[vdW-DF-C09] La5ScZn4, (110) film, about 8 Å thick, with Cu for the outermost Zn: density of electronic states g(E) within roughly 0.2 eV on either side of the Fermi level = 1.177 states/eV per atom
[DFT (PBEsol)] Pd6CuAs (I4/mmm), (100) surface, 4.0 Å thin film (remark: doubtful): density of electronic states g(E) within roughly 0.2 eV on either side of the Fermi level = 0.947 states/eV per atom